Computed values

lithium niobium selenide (Li2NbSe2) (space group P-4m2), P-4m2 order with 100% unlike pairs
functional: DFT (PBEsol)
electronic DOS in a window of about ±0.4 eV centered on the Fermi energy: 0.740 states/eV per atom
total energy minus that of the P-4m2 configuration in which 67% of pairs are unlike: -20.10 meV/atom